{"formula": "Ni₃Rh₃Ga", "sg": "R3̄", "xc": "r2SCAN", "zz component of the Ni electric-field-gradient tensor in its principal axis system [×10²¹ V/m²]": 1.71, "quadrupole asymmetry parameter for nickel": 0.99, "unsigned quadrupole coupling constant (QCC) of Ni [MHz]": 6.70, "frequency of the uppermost Ni NQR line [MHz]": 3.85, "zz component of the Rh electric-field-gradient tensor in its principal axis system [×10²¹ V/m²]": 2.34, "quadrupole asymmetry parameter for rhodium": 0.05}
{"formula": "lithium hydrogen selenite", "sg": "P2₁2₁2₁", "xc": "r2SCAN", "zz component of the Li electric-field-gradient tensor in its principal axis system [×10²¹ V/m²]": 0.101, "quadrupole asymmetry parameter for lithium": 0.35, "unsigned quadrupole coupling constant (QCC) of Li [MHz]": 0.097, "frequency of the uppermost Li NQR line [MHz]": 0.050, "zz component of the H electric-field-gradient tensor in its principal axis system [×10²¹ V/m²]": 2.48, "quadrupole asymmetry parameter for hydrogen": 0.20}
{"formula": "GdCuSi₂", "sg": "Cmcm", "xc": "r2SCAN", "zz component of the Cu electric-field-gradient tensor in its principal axis system [×10²¹ V/m²]": -1.35, "quadrupole asymmetry parameter for copper": 0.25, "unsigned quadrupole coupling constant (QCC) of Cu [MHz]": 7.16, "frequency of the uppermost Cu NQR line [MHz]": 3.62}
{"formula": "C14H15ClN2", "sg": "P21", "xc": "r2SCAN+rVV10", "zz component of the Cl electric-field-gradient tensor in its principal axis system [×10²¹ V/m²]": 34.7, "quadrupole asymmetry parameter for chlorine": 0.10, "unsigned quadrupole coupling constant (QCC) of Cl [MHz]": 68.5, "frequency of the uppermost Cl NQR line [MHz]": 34.3}
{"formula": "SbO(PO4)", "sg": "Fddd", "xc": "r2SCAN", "zz component of the Sb electric-field-gradient tensor in its principal axis system [×10²¹ V/m²]": -23.3, "quadrupole asymmetry parameter for antimony": 0.47, "unsigned quadrupole coupling constant (QCC) of Sb [MHz]": 306, "frequency of the uppermost Sb NQR line [MHz]": 88.4, "zz component of the P electric-field-gradient tensor in its principal axis system [×10²¹ V/m²]": 2.45, "quadrupole asymmetry parameter for phosphorus": 0.26}
{"formula": "Sc2Tl", "sg": "P63/mmc", "xc": "r2SCAN", "zz component of the Tl electric-field-gradient tensor in its principal axis system [×10²¹ V/m²]": 7.32, "quadrupole asymmetry parameter for thallium": 0.23}
{"formula": "Na₅CuAs₂", "sg": "P6₃/mmc", "xc": "r2SCAN", "zz component of the Cu electric-field-gradient tensor in its principal axis system [×10²¹ V/m²]": -9.58, "quadrupole asymmetry parameter for copper": 0.00, "unsigned quadrupole coupling constant (QCC) of Cu [MHz]": 51.0, "frequency of the uppermost Cu NQR line [MHz]": 25.5, "zz component of the As electric-field-gradient tensor in its principal axis system [×10²¹ V/m²]": -0.145, "quadrupole asymmetry parameter for arsenic": 0.00}
{"formula": "GaMoO₄F", "sg": "P4/nmm", "xc": "r2SCAN", "zz component of the Ga electric-field-gradient tensor in its principal axis system [×10²¹ V/m²]": 6.61, "quadrupole asymmetry parameter for gallium": 0.00, "unsigned quadrupole coupling constant (QCC) of Ga [MHz]": 27.3, "frequency of the uppermost Ga NQR line [MHz]": 13.7, "zz component of the Mo electric-field-gradient tensor in its principal axis system [×10²¹ V/m²]": 8.07, "quadrupole asymmetry parameter for molybdenum": 0.00}
{"formula": "Y₄GaSbTe₂", "sg": "P2/m", "xc": "r2SCAN+rVV10", "zz component of the Ga electric-field-gradient tensor in its principal axis system [×10²¹ V/m²]": 4.75, "quadrupole asymmetry parameter for gallium": 0.11, "unsigned quadrupole coupling constant (QCC) of Ga [MHz]": 19.6, "frequency of the uppermost Ga NQR line [MHz]": 9.84, "zz component of the Sb electric-field-gradient tensor in its principal axis system [×10²¹ V/m²]": 2.06, "quadrupole asymmetry parameter for antimony": 0.01}
{"formula": "dititanium carbide", "sg": "P3̄m1", "xc": "r2SCAN", "zz component of the Ti electric-field-gradient tensor in its principal axis system [×10²¹ V/m²]": 1.21, "quadrupole asymmetry parameter for titanium": 0.00, "unsigned quadrupole coupling constant (QCC) of Ti [MHz]": 7.24, "frequency of the uppermost Ti NQR line [MHz]": 1.55, "zz component of the C electric-field-gradient tensor in its principal axis system [×10²¹ V/m²]": 0.22, "quadrupole asymmetry parameter for carbon": 0.00}
{"formula": "YPt₂Zn₉", "sg": "I4₁/amd", "xc": "r2SCAN", "zz component of the Y electric-field-gradient tensor in its principal axis system [×10²¹ V/m²]": -0.46, "quadrupole asymmetry parameter for yttrium": 0.00}
{"formula": "MgPt6Al", "sg": "P4/mmm", "xc": "r2SCAN", "zz component of the Mg electric-field-gradient tensor in its principal axis system [×10²¹ V/m²]": 0.17, "quadrupole asymmetry parameter for magnesium": 0.00, "unsigned quadrupole coupling constant (QCC) of Mg [MHz]": 0.832, "frequency of the uppermost Mg NQR line [MHz]": 0.250, "zz component of the Al electric-field-gradient tensor in its principal axis system [×10²¹ V/m²]": -0.22, "quadrupole asymmetry parameter for aluminum": 0.00}